Computed values

Task: estimate the r²SCAN+rVV10 result for TlAmSe₂ (space group R3̄m).
Answer: calculated SOC-corrected band gap 0.00 eV

Task: estimate the r2SCAN result for CrRh₄IrGa₂ (space group P4/mmm).
Answer: calculated SOC-corrected band gap 0.00 eV